* interstitial H at the Σ3 (112)[1-10] symmetric tilt grain boundary in fluorite CoSi2, 0.96 solute atoms per nm²: DFT-PBEsol (remark: not checked against measurements) segregation energy relative to the equivalent site in bulk CoSi2 (negative if bound), most stable site -0.44 eV